{"compound": "TaBSe", "space_group": "R-3m, rhombohedral", "method": "optB86b-vdW", "computed E_gap [eV]": 0.00}
{"compound": "Li4HfS4 (lithium hafnium sulfide)", "space_group": "I-42m, tetragonal", "method": "r2SCAN", "enthalpy of formation [eV/atom]": -1.53}
{"compound": "Mn-Pt-Al compound MnPtAl", "space_group": "P63/mmc, hexagonal", "method": "r2SCAN", "atomic volume [Å3/atom]": 14.9}
{"compound": "Ti2CdC MAX phase", "method": "PBEsol", "bulk modulus B [GPa]": 127}
{"compound": "InSnS3 (indium tin sulfide)", "space_group": "P-31m, trigonal", "method": "r²SCAN+rVV10", "atomic volume [Å3/atom]": 24.6}
{"compound": "CuSi26C27", "space_group": "F-43m, cubic", "method": "r2SCAN", "atomic volume [Å3/atom]": 10.4}
{"compound": "diniobium carbide (311) surface", "space_group": "Fd-3m, cubic", "method": "r2SCAN", "E_surf [J/m^2]": 2.65}
{"compound": "YNiSi2 (yttrium nickel silicide)", "space_group": "Cmcm, orthorhombic", "system": "(110) face, ISPIN = 1", "method": "r2SCAN", "E_surf [J/m^2]": 1.55}
{"compound": "Ag2MgSiSe3S", "space_group": "Cm", "method": "r2SCAN", "atomic volume [Å3/atom]": 24.2}
{"compound": "SrGa2O(BO3)2", "space_group": "R-3c, rhombohedral", "method": "HSE06", "net magnetic moment μ [μB/atom]": 0.00}
{"compound": "MgHf5N6 (magnesium hafnium nitride)", "space_group": "C2/m, monoclinic", "system": "(131) face, slab: large", "method": "r2SCAN", "E_ads(H) from r2SCAN [eV]": -0.69}
{"compound": "RbNb3O6(TeO3)2", "space_group": "Pbcm, orthorhombic", "method": "r2SCAN", "shear modulus G [GPa]": 48, "Young's modulus E [GPa]": 116}
{"compound": "Na2MnF8 (sodium manganese fluoride)", "space_group": "Pnma, orthorhombic", "system": "(001) face", "method": "r²SCAN+rVV10", "remark": "the crystal distorts in a learned potential", "EA (semi-local DFT) [eV]": 8.11, "E_vac − E_VBM (semilocal DFT) [eV]": 8.82}
{"compound": "Bi4RhGe5O18", "space_group": "Pm, monoclinic", "method": "r2SCAN", "enthalpy of formation [eV/atom]": -1.46}
{"compound": "Ag2BiO3", "space_group": "Pnn2", "method": "an optimally tuned hybrid (PBE-based, with a spin-orbit correction)", "computed smallest vertical gap minus fundamental gap at the optimally tuned hybrid level [eV]": 0.01}
{"compound": "ThTi7O16 (thorium titanium oxide)", "space_group": "P1, triclinic", "system": "(110) face", "method": "r2SCAN", "E_surf [J/m^2]": 0.98}
{"compound": "ilmenite-type magnesium metagermanate", "space_group": "R-3, rhombohedral", "method": "derived from HSE06, and from the study of self-trapping (r²SCAN+rVV10, with the carrier's self-interaction removed), with any spin-orbit correction", "computed Eg (incl. any SOC shift) − STH level depth [eV]": 3.86}
{"compound": "Sr2NbO4 (strontium niobium oxide)", "space_group": "I4/mmm, tetragonal", "system": "(001) face", "method": "r2SCAN", "work function [eV]": 2.15}
{"compound": "BaGa2SiS6", "space_group": "P1", "system": "(010) surface", "method": "r2SCAN", "E_surf [J/m^2]": 0.41}
{"compound": "Mn-Ga-Al compound MnGaAl", "space_group": "P4/nmm, tetragonal", "method": "r2SCAN", "bulk modulus B [GPa]": 108}
{"compound": "Y4Ti3SnO14 (yttrium titanium tin oxide)", "space_group": "R-3m, rhombohedral", "system": "neutral O monovacancy", "method": "r2SCAN", "vacancy-induced Δμ_tot [μB]": 0.00}
{"compound": "CdI2-type rhodium ditelluride", "method": "r²SCAN+D4", "shear modulus G [GPa]": 21, "Young's modulus E [GPa]": 57}
{"compound": "NdPd2Ge", "space_group": "Pnma", "system": "(101) surface", "method": "r2SCAN", "work function [eV]": 3.01}
{"compound": "TlPb3Se4", "space_group": "Cmmm", "system": "(110) surface", "method": "r²SCAN+rVV10", "E_surf [J/m^2]": 0.41}